Computed values

crystal  space group  system  method  result
HfNI  -  nanosheet, -1% biaxial strain in its plane  PET-OMat-S+D3(BJ) (machine-learned potential)  lowest Γ-point phonon frequency excluding acoustic modes (imaginary reported as negative) 61.01 1/cm
WRuO<sub>4</sub>  No. 65  -  r2SCAN  calculated energy gap 0.0 eV
ScIn<sub>2</sub>GaO<sub>6</sub>  No. 146  -2% biaxial strain in the (0001) plane  PBE  CBM effective mass 0.28 m_0
Al<sub>3</sub>Ga<sub>3</sub>WO<sub>12</sub>  No. 146  -  PET-OMAD-S (machine-learned potential)  arithmetic mean of the Voigt and Reuss shear moduli 98.30 GPa; E<sub>Hill</sub> 255.6 GPa; elastic tensor component C<sub>11</sub> 335.4 GPa; elastic tensor component C<sub>12</sub> 134.7 GPa; elastic tensor component C<sub>13</sub> 164.0 GPa; elastic tensor component C<sub>33</sub> 324.8 GPa